When ordered SnS0.2Te0.8 in I4/mmm, tetragonal is calculated with AM05, the Voigt–Reuss–Hill shear modulus is 28.64 GPa, the aggregate Young's modulus Y (VRH) is 72.02 GPa, the elastic stiffness coefficient c11 is 82.92 GPa, the elastic stiffness coefficient c12 is 55.31 GPa, the elastic stiffness coefficient c13 is 7.70 GPa and the elastic stiffness coefficient c33 is 138.0 GPa.

When SnRh2V in I4/mmm, tetragonal (+0.5% biaxial strain in the (001) plane) is calculated with SCAN, the net magnetic moment μ is 0.5 μB per atom.

We ran MACE-MPA-0 (machine-learned potential) on AlScGaInO6 in R3, rhombohedral (+3% uniaxial strain along [0001]) and found that its volume per atom is 11 A^3/atom.

We ran DFT (LDA) on AlBN2 in R3m, rhombohedral and found that its volume per atom is 8 A^3/atom.